DFT results

With LAK on r2SCAN geometries, we obtain for an O atom (bonded to 2 In and 2 Zn; 3.82 Å from the defect) at interstitial H (charge -1; as H on metal; nearest metals Zn at 1.5 Å, Ga at 2.5 Å, Ga at 2.7 Å, In at 2.9 Å and Ga at 3.0 Å) in amorphous InGaZnO4 quenched at 3 K/ps (remark: such values missed their lab check; a learned potential made the glass; usually not the lowest form at this charge; includes a lasting rearrangement of the glass) a ¹⁷O quadrupolar coupling constant C_Q of -1.59 MHz. With HSE06 on r2SCAN geometries, we obtain for an O atom (bonded to 1 Ga and 2 Zn at 1.80 to 1.93 Å) in amorphous In-Ga-Zn oxide (In:Ga:Zn = 1:1:2) (defect-free, quenched sample 4) (remark: such values missed their lab check; a learned potential made the glass) a ¹⁷O quadrupolar coupling constant C_Q of 4.78 MHz. Calculations on an O atom (bonded to 2 In and 1 Zn; to 2 In, 1 Ga and 1 Zn without the defect; 2.89 Å from the defect) at interstitial H (charge -1; as H on metal; nearest metals Zn at 1.6 Å, In at 2.1 Å, Ga at 2.7 Å, Zn at 2.8 Å and In at 3.2 Å) in amorphous phase of In-Ga-Zn-O with 2:1:1 cation stoichiometry with r²SCAN (remark: such values missed their lab check; a learned potential made the glass; usually not the lowest form at this charge) yield a ¹⁷O quadrupolar coupling constant C_Q of 2.59 MHz and an asymmetry ηQ of the quadrupole coupling tensor of 0.40.